Computed values

At the r2SCAN+rVV10 level, orthorhombic RaBa(O2)2 (Cmmm) shows a crystal elongation from the Wulff construction of 1.01, a flatness of the minimum-surface-energy crystal shape of 1.24, a Wulff area ratio A_{hkl}/A_total for the dominant form of 38 %, an average surface energy γ_avg of the Wulff particle of 0.56 J/m² and a nanoparticle formation energy (size 5 nm) of -2.011 eV per atom.

At the r2SCAN+rVV10 level, monoclinic Ca3PdCu (P21/m) shows a crystal elongation from the Wulff construction of 1.12, a flatness of the minimum-surface-energy crystal shape of 1.083, a Wulff area ratio A_{hkl}/A_total for the dominant form of 16 %, an average surface energy γ_avg of the Wulff particle of 0.81 J/m², a nanoparticle formation energy (size 5 nm) of -0.167 eV per atom and a Wulff shape sphericity Ψ of 0.95.

According to r2SCAN, Ti3NiZn2 (P4mm) has a crystal elongation from the Wulff construction of 1, a flatness of the minimum-surface-energy crystal shape of 1.02, a Wulff area ratio A_{hkl}/A_total for the dominant form of 36.4 %, an average surface energy γ_avg of the Wulff particle of 1.91 J/m², a nanoparticle formation energy (size 5 nm) of -0.042 eV per atom and a Wulff shape sphericity Ψ of 0.94.

At the r2SCAN level, Ba2PaP3 (C2/m) shows a crystal elongation from the Wulff construction of 1.03, a flatness of the minimum-surface-energy crystal shape of 1.02, a Wulff area ratio A_{hkl}/A_total for the dominant form of 66 %, an average surface energy γ_avg of the Wulff particle of 0.51 J/m², a nanoparticle formation energy (size 5 nm) of -1.235 eV per atom and a Wulff shape sphericity Ψ of 0.81.

According to r2SCAN+rVV10, Sr2ZnTeO6 (C2/m) has a crystal elongation from the Wulff construction of 1.01, a flatness of the minimum-surface-energy crystal shape of 1.06, a Wulff area ratio A_{hkl}/A_total for the dominant form of 23 %, an average surface energy γ_avg of the Wulff particle of 1.36 J/m², a nanoparticle formation energy (size 5 nm) of -2.175 eV per atom and a Wulff shape sphericity Ψ of 0.952.

At the r2SCAN level, orthorhombic Mg2CoGa3 (Cmcm) shows a crystal elongation from the Wulff construction of 1.16, a flatness of the minimum-surface-energy crystal shape of 1.23, a Wulff area ratio A_{hkl}/A_total for the dominant form of 37 %, an average surface energy γ_avg of the Wulff particle of 0.89 J/m², a nanoparticle formation energy (size 5 nm) of -0.064 eV per atom and a Wulff shape sphericity Ψ of 0.93.

At the r2SCAN level, A15 Zr3Au (Pm-3n) shows a crystal elongation from the Wulff construction of 1, a flatness of the minimum-surface-energy crystal shape of 1, an average surface energy γ_avg of the Wulff particle of 1.861 J/m², a nanoparticle formation energy (size 5 nm) of -0.079 eV per atom and a Wulff shape sphericity Ψ of 0.98.

According to r2SCAN+rVV10, TmGaTe2 (R-3m) has a crystal elongation from the Wulff construction of 1, a flatness of the minimum-surface-energy crystal shape of 1.762, a Wulff area ratio A_{hkl}/A_total for the dominant form of 39 %, an average surface energy γ_avg of the Wulff particle of 0.43 J/m², a nanoparticle formation energy (size 5 nm) of -0.918 eV per atom and a Wulff shape sphericity Ψ of 0.86.

At the r2SCAN level, Cu3As (Pmmn) (remark: with most of the surface rearranged) shows a crystal elongation from the Wulff construction of 1.12, a flatness of the minimum-surface-energy crystal shape of 1.22, a Wulff area ratio A_{hkl}/A_total for the dominant form of 28 %, an average surface energy γ_avg of the Wulff particle of 0.654 J/m², a nanoparticle formation energy (size 5 nm) of 0.129 eV per atom and a Wulff shape sphericity Ψ of 0.89.

At the r2SCAN+rVV10 level, rhombohedral Ag3AsSe3 (R3c) (remark: with most of the surface rearranged) shows a crystal elongation from the Wulff construction of 1.

According to r2SCAN, orthorhombic Sc11Cu4Al9 (Cmmm) has a crystal elongation from the Wulff construction of 1, a flatness of the minimum-surface-energy crystal shape of 1.085, a Wulff area ratio A_{hkl}/A_total for the dominant form of 19 %, an average surface energy γ_avg of the Wulff particle of 1.51 J/m², a nanoparticle formation energy (size 5 nm) of -0.245 eV per atom and a Wulff shape sphericity Ψ of 0.96.

At the r2SCAN level, monoclinic EuGd2BeO5 (P21/c) shows a crystal elongation from the Wulff construction of 1.002, a flatness of the minimum-surface-energy crystal shape of 1.16, a Wulff area ratio A_{hkl}/A_total for the dominant form of 20 %, an average surface energy γ_avg of the Wulff particle of 1.27 J/m², a nanoparticle formation energy (size 5 nm) of -3.300 eV per atom and a Wulff shape sphericity Ψ of 0.94.

At the r2SCAN level, wolframite-type MgWO4 (P2/c) shows a crystal elongation from the Wulff construction of 1.07, a flatness of the minimum-surface-energy crystal shape of 1.5, a Wulff area ratio A_{hkl}/A_total for the dominant form of 24 %, an average surface energy γ_avg of the Wulff particle of 0.867 J/m², a nanoparticle formation energy (size 5 nm) of -2.576 eV per atom and a Wulff shape sphericity Ψ of 0.90.

According to r2SCAN+rVV10, EuGe2-type CaSi2 has a crystal elongation from the Wulff construction of 1.11, a flatness of the minimum-surface-energy crystal shape of 1, a Wulff area ratio A_{hkl}/A_total for the dominant form of 28 %, an average surface energy γ_avg of the Wulff particle of 0.888 J/m², a nanoparticle formation energy (size 5 nm) of -0.277 eV per atom and a Wulff shape sphericity Ψ of 0.94.

According to r2SCAN, tetragonal K3Cu2Br6 (I4/mmm) has a crystal elongation from the Wulff construction of 1, a flatness of the minimum-surface-energy crystal shape of 1.13, a Wulff shape sphericity Ψ of 0.93 and an area fraction of {001} facets in the Wulff shape of 26.3 %.

According to r2SCAN, orthorhombic YSc4Zr (Amm2) has a crystal elongation from the Wulff construction of 1.03, a flatness of the minimum-surface-energy crystal shape of 1.03, a Wulff area ratio A_{hkl}/A_total for the dominant form of 32 %, an average surface energy γ_avg of the Wulff particle of 1.25 J/m², a nanoparticle formation energy (size 5 nm) of 0.294 eV per atom and a Wulff shape sphericity Ψ of 0.96.

According to r2SCAN, orthorhombic ScCrB4 (Pbam) has a crystal elongation from the Wulff construction of 1.04, a flatness of the minimum-surface-energy crystal shape of 1.05, a Wulff area ratio A_{hkl}/A_total for the dominant form of 38 %, an average surface energy γ_avg of the Wulff particle of 2.878 J/m², a nanoparticle formation energy (size 5 nm) of -0.529 eV per atom and a Wulff shape sphericity Ψ of 0.93.

According to r2SCAN, Ti3B4 (Immm) has a crystal elongation from the Wulff construction of 1.01, a flatness of the minimum-surface-energy crystal shape of 1.28, an average surface energy γ_avg of the Wulff particle of 2.907 J/m², a nanoparticle formation energy (size 5 nm) of -0.761 eV per atom and a Wulff shape sphericity Ψ of 0.91.

According to r2SCAN, orthorhombic Sc2Nb3Si3 (Amm2) has a crystal elongation from the Wulff construction of 1.03, a flatness of the minimum-surface-energy crystal shape of 1.086, a Wulff area ratio A_{hkl}/A_total for the dominant form of 28 %, an average surface energy γ_avg of the Wulff particle of 2.08 J/m², a nanoparticle formation energy (size 5 nm) of -0.459 eV per atom and a Wulff shape sphericity Ψ of 0.95.

According to r2SCAN+rVV10, Ag2CdSnSe4 (Pm) has a crystal elongation from the Wulff construction of 1.05, a flatness of the minimum-surface-energy crystal shape of 1.25, a Wulff area ratio A_{hkl}/A_total for the dominant form of 19 %, an average surface energy γ_avg of the Wulff particle of 0.389 J/m², a nanoparticle formation energy (size 5 nm) of -0.245 eV per atom and a Wulff shape sphericity Ψ of 0.94.

According to r2SCAN, tetragonal FeCo4Al3 (P4/mmm) has a crystal elongation from the Wulff construction of 1.01, a flatness of the minimum-surface-energy crystal shape of 1, an average surface energy γ_avg of the Wulff particle of 2.43 J/m², a nanoparticle formation energy (size 5 nm) of -0.222 eV per atom and a Wulff shape sphericity Ψ of 0.93.

At the r2SCAN level, YbB12 (Fm-3m) shows a crystal elongation from the Wulff construction of 1, a flatness of the minimum-surface-energy crystal shape of 1, an average surface energy γ_avg of the Wulff particle of 2.69 J/m², a nanoparticle formation energy (size 5 nm) of -0.067 eV per atom, a Wulff shape sphericity Ψ of 0.98 and an area fraction of {100} facets in the Wulff shape of 15.6 %.

According to r2SCAN, tetragonal TiHg (P4/mmm) has a crystal elongation from the Wulff construction of 1.14, a flatness of the minimum-surface-energy crystal shape of 1, an average surface energy γ_avg of the Wulff particle of 1.40 J/m², a nanoparticle formation energy (size 5 nm) of 0.079 eV per atom and a Wulff shape sphericity Ψ of 0.95.

According to r2SCAN+rVV10, monoclinic SnTe5 (P2/m) has a crystal elongation from the Wulff construction of 1.05, a flatness of the minimum-surface-energy crystal shape of 1.21, a Wulff area ratio A_{hkl}/A_total for the dominant form of 23 %, an average surface energy γ_avg of the Wulff particle of 0.298 J/m², a nanoparticle formation energy (size 5 nm) of 0.022 eV per atom and a Wulff shape sphericity Ψ of 0.93.